DFT results

Crystal; Case; Functional; Remark; Result
wurtzite Al0.83Sc0.17N with compensating vacancies on 2.08% of the cation sites and compensating vacancies on 2.08% of the N sites; stress-free, one quasi-random Al39Sc8N47 cell, uniform polarization reversal through the layered hexagonal structure; HSE06 on r2SCAN+rVV10 geometries; -; theoretical band gap (at the transition state) 2.2 eV
wurtzite ZnO with uncompensated vacancies on 6.25% of the O sites; stress-free, Zn48O45 cell; hybrid DFT (HSE06); this method missed its lab check; theoretical band gap (counting any defect levels) 2.8 eV
perovskite SrTiO3 with 3 Ba for Sr in 4 formula units; lowest arrangement found, (001) film clamped to the lattice of SrRuO3, space group P4mm; HSE06 on r2SCAN+rVV10 geometries; "not checked against measurements; for one orientation of the dopants"; theoretical band gap 3.4 eV
HfO2 doped with 12.5% Mo (cation-site basis) in the polar orthorhombic Pca2_1 phase, with 6.25% cation vacancies (cation-site basis) as charge compensation; stress-free, one quasi-random Hf26Mo4O64 cell, uniform polarization reversal through the tetragonal structure; HSE06 on r2SCAN+rVV10 geometries; the tetragonal structure is distorted; theoretical band gap (at the transition state) 3.1 eV
Ba-alloyed SrTiO3 perovskite with 3 Ba on the Sr sublattice per 4 formula units; lowest arrangement found, (111) film at +2% biaxial strain, space group Pm; HSE06 on r2SCAN+rVV10 geometries; "not checked against measurements; for one orientation of the dopants"; theoretical band gap 3.9 eV
yttrium-doped tetragonal HfO2 (space group P42/nmc) with Y on 6.25% of its cation sites and compensating vacancies on 1.56% of its O sites; clamped to the polar phase's (111) plane at +3% biaxial strain, in its own lowest orientation, one quasi-random Hf30Y2O63 cell; r2SCAN+rVV10; "not checked against measurements; the tetragonal cell is distorted, and is tetragonal only on average"; theoretical band gap (counting any defect levels) 4.7 eV
4-layer stack of BN in Ab Ca Ab Bc stacking; sites lettered from the bottom, anions in capitals; r2SCAN+rVV10; not checked against measurements; theoretical band gap 4.9 eV
rutile TiO2; (111) film strained 50% of the way to the lattice of RuO2, space group C2/m; DD-PBE0 on r2SCAN+rVV10 geometries; "not checked against measurements; its symmetry isn't settled"; theoretical band gap 3.0 eV
perovskite SrTiO3 with 2 La for Sr and 2 Al for Ti in 8 formula units; one quasi-random cell, stress-free, space group Amm2; r2SCAN+rVV10; not checked against measurements; theoretical band gap 2.2 eV
polar orthorhombic (Pca21) HfO2; (011) film at +1% biaxial strain; HSE06 on r2SCAN+rVV10 geometries; not checked against measurements; theoretical band gap 6.1 eV
antipolar Pbca-ZrO2 with 9.38% of the host cations replaced by cerium; stress-free, one quasi-random Zr29Ce3O64 cell; HSE06 on r2SCAN+rVV10 geometries; not checked against measurements; theoretical band gap (counting any defect levels) 4.0 eV
stack of α-In2Se3-type Ga2Se3 (fourfold side up), α-In2Se3-type Ga2Se3 (fourfold side down) and α-In2Se3-type Ga2Se3 (fourfold side down) (bottom to top) in AcBbA BaAcB AbBcA stacking; sites lettered from the bottom, anions in capitals; DFT-LDA; "not checked against measurements; rough, as the gap is nearly or fully closed; a negative gap means that bands overlap"; theoretical band gap 0.0 eV